We ran r2SCAN on HSE06 geometries on the complex formed by antisite B on the N sublattice and a N vacancy in h-BN [P63/mmc, No. 194] (at the measured lattice, charge 0, spin 1/2, about Cs symmetry, nucleus: B with 2 N at 1.39 to 1.40 Å, 2.71 Å from the atom with the most spin) (remark: in a test radical the isotropic part was over 25% off the all-electron value) and found that its ¹¹B isotropic HFCC is -11.3 MHz and its dipolar hyperfine coupling T of ¹¹B (A∥ = a_iso + 2T) is 0.68 MHz.